Calculated properties

PuH3 (space group P-3m1), Y substituting for Pu, 1 in 12 by PBEsol => substitution energy -1.02 eV
Al4Ga2As5Sb (space group #146), B dopant on a Ga site (next to 4 As), substituted fraction x = 1/8 by r2SCAN+rVV10 => substitution energy 1.93 eV
silicon dioxide (space group #182), H dopant on an O site (site 1 of 2), substituted fraction x = 1/24 by r2SCAN+rVV10 (remark: doubtful: it includes the strain energy of another functional's geometry) => substitution energy 7.14 eV
Zn3Pt2Sc (space group #191), Ti dopant on a Sc site, substituted fraction x = 1/6 by r2SCAN => substitution energy 1.19 eV
Sb2AsS2 (space group #12), Pd dopant on a S site (3-fold site), substituted fraction x = 1/12 by HSE06 (remark: doubtful: it includes the strain energy of another functional's geometry) => substitution energy 0.56 eV
Au3MgBa2Ge4 (space group #115), Bi dopant on a Ge site (site 1 of 3), substituted fraction x = 1/16 by HSE06 => substitution energy 0.14 eV
BiAuRb2 (space group #63), Mn dopant on an Au site, substituted fraction x = 1/8 by r2SCAN => substitution energy 1.17 eV
TiZr2HfS8 (space group #1), Se dopant on a S site (site 8 of 8), substituted fraction x = 1/16 by optB88-vdW (remark: doubtful: it includes the strain energy of another functional's geometry) => substitution energy 0.66 eV